P4/mbm Nb3B2(100) on Fm-3m BaF2(110)
functional: r2SCAN+rVV10
shortest interfacial contact distance: 2.06 angstrom
interface dipole barrier: 1.78 eV

W(110) [Im-3m]/KTbS2(0001) [R-3m] interface
functional: r2SCAN+rVV10
shortest interfacial contact distance: 3.67 angstrom
interface dipole barrier: 2.86 eV

ThGe(100) [Fm-3m]/FeSi(100) [P213] interface
functional: r2SCAN+rVV10
shortest interfacial contact distance: 2.36 angstrom
interface dipole barrier: -0.73 eV

ZrSi2(001) [Cmcm]/CuInTe2(110) [I-42d] interface
functional: r2SCAN+rVV10
shortest interfacial contact distance: 2.22 angstrom
interface dipole barrier: -0.18 eV